Calculated properties

* Co3 Ta1 [P6_3/mmc], at 5 GPa: MACE-MPA-0 (machine-learned potential) H − H(R-3m) 7.25 meV/atom